- elemental bismuth in Pmma, No. 51: PBEsol unit cell dimension a 6.342 Å, lattice parameter b 3.221 Å, length of lattice vector c 3.255 Å, density 10.44 g/cm^3, average nearest-neighbor distance ⟨d_NN⟩ 3.216 Å; vs measured: Bi (R-3m): density 9.78 g/cm³
- rhombohedral bismuth iron oxide, -0.5% uniaxial deformation along [112̄0]: PBE (remark: not the ground state) unit cell dimension a 5.574 Å, length of lattice vector c 13.89 Å, density 8.373 g/cm^3, average nearest-neighbor distance ⟨d_NN⟩ 2.057 Å, distance from bismuth to the closest atom in its first coordination shell 2.355 Å, longest Bi bond length in the first coordination shell 2.479 Å; vs measured: unstrained BiFeO3 (R3c): density 8.37 g/cm³; unstrained BiFeO3 (rhombohedral, R3c): a = 5.579, c = 13.872 Å (ceramic, traces of Bi2Fe4O9, XRD Rietveld refinement)